Simulation summary

Crystal; Case; Method; Remark; Quadrupole coupling C_Q of ²H [MHz]; Field-gradient asymmetry η
InGaZnO4 (amorphous); "H atom (of a hydroxyl; nearest O at 0.973 and 2.18 Å; its O has Ga at 2.15 Å (which has 3 O), In at 2.30 Å (5 O), In at 2.40 Å (6 O)) at interstitial H (charge -1; as a hydroxyl; nearest metals In at 2.5 Å, Ga at 2.6 Å, Ga at 2.7 Å, In at 2.8 Å and Ga at 2.9 Å)"; r2SCAN; "such values missed their lab check, which had only other elements; a learned potential made the glass; metals trap two of the electrons, and in HSE06 such forms are almost never as stable as charge +1"; 0.278; 0.04